{"compound": "the reaction Al(CH3CH(CH2)CH3)2(iPr-amd)* → Al(CH3CH(CH2)CH3)(iPr-amd)* + CH3CH(CH2)CH3* on Al-terminated θ-CuAl2(001)", "system": "iPr-amd: N,N'-diisopropylacetamidinate", "method": "optB88-vdW//rev-vdW-DF2", "remark": "this method puts whole depositions too far uphill", "reaction energy (each species adsorbed separately) [eV]": -0.64}
{"compound": "glassy InGaZnO₄", "system": "O atom (bonded to 1 In, 1 Ga and 1 Zn; 2.75 Å from the defect) at an O vacancy holding two H (charge 0; as two H on metals; the missing O was bonded to 3 In and 1 Zn; nearest metals Zn at 1.9 Å, In at 2.2 Å, In at 2.2 Å, In at 2.3 Å and Zn at 3.0 Å)", "method": "DFT (r2SCAN)", "remark": "not checked against measurements; a learned potential made the glass; with the core hole its sign may differ", "initial-state O 1s binding-energy shift (relative to its element's mean in the defect-free film) [eV]": -0.10, "initial-state O 1s binding-energy shift (relative to the same atom without the defect) [eV]": -0.06}
{"compound": "wurtzite ZnO", "space_group": "P63mc", "system": "vacancy of Zn, charge -2, atom: Zn with 4 O at 1.88 to 2.02 Å, 3.2 Å from the defect", "method": "PBEsol ΔSCF on r²SCAN geometries", "remark": "such values missed their lab check, which had only other elements", "core-level Zn 2p binding-energy shift (relative to the perfect crystal) [eV]": -0.96}
{"compound": "gas-phase reaction H2O + Si(NH2)(OSiH3)3 → NH3 + Si(OH)(OSiH3)3", "system": "second reactant: a molecular model of an amino group on oxide; surface modeled: silicon oxynitride", "method": "ωB97X-D3(BJ)", "activation entropy at 298 K and 1 bar (from separated reactants, singlet path) [J/(mol K)]": -194.3, "zero-point contribution to the activation enthalpy (from separated reactants, singlet path) [kJ/mol]": 18.2}
{"compound": "the gas-phase reaction HfCl4 + H2O → HfCl3(OH) + HCl", "method": "PBE0-D3(BJ)", "remark": "not checked against measurements; the saddle lies below the separated products; the barrier from the reactants' complex may be much higher", "activation enthalpy at 298 K (one step, from separated reactants) [kJ/mol]": 11.7, "activation entropy at 298 K and 1 bar (one step, from separated reactants) [J/(mol K)]": -131}
{"compound": "InP", "space_group": "No. 216", "system": "Si on P's site at the coherent twin boundary on (111), a rotation twin, charge -1", "method": "HSE06 on r²SCAN geometries (VASP)", "remark": "not checked against measurements; uncertain by about 0.005 eV from the potential step across the fault", "segregation energy (on the site nearest the fault plane, negative if bound, from the side of the polar fault on which the guest's energy is lower) [eV]": 0.022, "segregation energy (on the lowest site near the fault, negative if bound, from the side of the polar fault on which the guest's energy is lower) [eV]": 0.005}
{"compound": "amorphous HfO₂ on an amorphous InGaZn₄O₇ substrate", "system": "Hf atom (bonded to 6 O at 1.98 to 2.20 Å; 1.7 Å into the amorphous HfO2 from the interface) in a stack", "method": "HSE06 ΔSCF", "remark": "atoms' shifts narrowly missed their lab check; one small model of the interface; the frozen core made Hf's shifts 21% too large in test molecules", "core-level Hf 4f binding-energy shift (relative to the mean line inside the amorphous HfO2) [eV]": -0.08}
{"compound": "InN", "space_group": "No. 186", "system": "basal 90° Shockley partial, Burgers vector 1/3⟨1-100⟩, line along ⟨11-20⟩, glide plane (0001), core structure: glide set, with the double-period reconstruction, dipole array with cores 17 Å apart", "method": "HSE06 on r²SCAN geometries", "remark": "not checked against measurements; the cell has little or no gap, so it may not be converged", "line energy (core, elastic and stacking fault parts, mean of the In and N cores) [eV/Å]": 0.920}
{"compound": "the reaction CH3CNCH3* → CH3NCCH2* + H* on Ru/Si-terminated CsCl-type RuSi(110)", "method": "r²SCAN+rVV10//rev-vdW-DF2", "remark": "the same calculation in rev-vdW-DF2 missed its lab check", "activation barrier from the adsorbed reactant [eV]": 0.85}
{"compound": "V_O defect in amorphous Ga-Zn oxide, Ga/Zn = 1/1", "system": "162-atom sample no. 1", "method": "HISS", "remark": "a learned potential made the glass; not checked against measurements; the highest saddle's energy is only estimated", "long-range migration barrier from the deepest site (charge +2) [eV]": 2.07}
{"compound": "electron-induced loss of a singly charged oxygen cation from gas-phase MoO₂F₂ leaving neutral MoOF₂ and 2 free electrons", "method": "r²SCAN-D4//ωB97X-D3(BJ)", "remark": "not checked against measurements", "thermochemical threshold energy at 0 K [eV]": 20.37}
{"compound": "the reaction CH3OH* → CH3* + OH* on Ni(111)", "method": "RPBE//rev-vdW-DF2", "remark": "not checked against measurements", "reaction energy (each species adsorbed separately) [eV]": -0.25}
{"compound": "wurtzite GaN", "system": "native Ga interstitial, charge +2, spin 1/2, about C3v symmetry, nucleus: N with 5 Ga at 1.95 to 2.23 Å, 1.95 Å from the atom with the most spin, mean of 3 alike", "method": "hybrid DFT (HSE06)", "isotropic ¹⁴N hyperfine coupling a [MHz]": 33.1, "axial ¹⁴N hyperfine coupling b (A∥ = a + 2b) [MHz]": 3.36, "quadrupole coupling eQVzz/h of ¹⁴N [MHz]": 0.71, "field-gradient asymmetry η": 0.37, "net spin on the atom (in its Voronoi cell) [electrons]": 0.070, "net s spin on the atom (in its PAW sphere) [electrons]": 0.011}
{"compound": "h-BN", "space_group": "No. 194", "system": "Co interstitial defect", "method": "r²SCAN+rVV10", "remark": "a lower state may be missing", "unpaired electrons (charge +1)": 2, "unpaired electrons (charge 0)": 1, "unpaired electrons (charge -1)": 0.0, "local moment on the Co atom (charge +1, in its PAW sphere) [μB]": 1.85, "local moment on the Co atom (charge 0, in its PAW sphere) [μB]": 1.10}
{"compound": "amorphous oxide of In and Ga in the atomic ratio 3:1", "system": "In atom (neighbours O at 2.04, 2.04, 2.06 and 2.20 Å; nearest metal Ga at 3.20 Å; 2.06 Å from the defect) at an O vacancy (charge +1; the missing O was bonded to 3 In and 1 Ga; nearest metals Ga at 1.9 Å, In at 2.1 Å, In at 2.4 Å, In at 2.5 Å and In at 3.7 Å)", "method": "LAK on r²SCAN geometries", "remark": "a learned potential made the glass; this form is never the stable one in HSE06", "net s spin on the atom (in its PAW sphere) [electrons]": 0.012, "net p spin on the atom (in its PAW sphere) [electrons]": 0.021, "net d spin on the atom (in its PAW sphere) [electrons]": 0.012}
{"compound": "free-standing (010) slab of antipolar orthorhombic (Pbca) Hf₀.₅Zr₀.₅O₂ with 6 cation layers", "system": "indexed on a 10.0 × 5.2 × 5.1 Å cell, Hf and Zr in alternate planes, with 5 H2O taken up on each face per 51 Å² cell", "method": "r²SCAN+rVV10", "remark": "not checked against measurements; some molecules are loosely bound and turn easily; sensitive to the arrangement of H", "magnitude of the difference between its faces' vacuum levels [eV]": 0.20, "change in ionisation energy from the bare film (from the bulk band edge, mean of both faces) [eV]": -2.70}